Calculated properties

DFT (LDA) gives Ga2 In1 N6 Sc3 (No. 8) a computed widest gap near the Fermi level of 1.346 eV and a computed gap between filled and empty levels of 1.346 eV.